Formula, Symmetry, Functional, Remark, Result
BiAgCa4, "C2/c, monoclinic", HSE, -, theoretical band gap 0.00 eV
CaMnO3, P6322, r2SCAN+U, -, effective mass of holes in the a–b plane 21 m_e; mh* (∥ c) 2.0 m_e
Pd2MnTi, "I4/mmm, tetragonal", r²SCAN, "metallic, and in good metals electrons carry most of the heat", Pugh's ductility index (B/G) 2.34; longitudinal speed of sound 5.29 km s⁻¹; shear-wave speed cs 2.76 km s⁻¹; Debye sound velocity vD 3.09 km s⁻¹; Debye temperature TD 373 K; minimum lattice thermal conductivity 0.99 W/m-K
RuMgLa2C, "P4/mmm, tetragonal", r²SCAN, -, L* 78; CIELAB a* -2; color parameter b* 5; colour coordinate C* (CIELAB) 5
Rb2Sn2O3, R-3m, r²SCAN, -, hydrostatic pressure coefficient of the energy gap -112 meV/GPa; theoretical volumetric deformation potential of the energy gap 3.02 eV; theoretical logarithmic volume derivative of the minimum direct bandgap 3.02 eV; incompressibility K 26.9 GPa
Pd3PtSi4, Pm, r²SCAN, -, bulk modulus B0 169 GPa
Sr2IrCuN, P4/mmm, r²SCAN, -, principal EFG component Vzz at the Sr site -10.2 ×10²¹ V/m²; Sr quadrupolar asymmetry parameter ηQ 0.33; magnitude of e²qQ/h at the Sr site 75.6 MHz; highest zero-field quadrupole resonance frequency of the Sr nuclei 12.5 MHz; principal EFG component Vzz at the Cu site -0.88 ×10²¹ V/m²; Cu quadrupolar asymmetry parameter ηQ 0.00
InZn4Zr5, "P4/mmm, tetragonal", r²SCAN, -, elastic modulus c11 139 GPa; elastic modulus c12 90.5 GPa; elastic modulus c13 101 GPa; elastic modulus c33 129 GPa; elastic modulus c44 73.9 GPa; elastic modulus c66 69.1 GPa